DFT results

| crystal | space group | case | functional | formation energy at the VBM for charge state -1 [eV] | formation energy at the VBM for charge state -2 [eV] |
|---|---|---|---|---|---|
| SrMg2As2 | P-3m1 | Mg vacancy, in the growth that favours it most | r2SCAN+rVV10 with HSE06 band edges | 2.68 | 3.22 |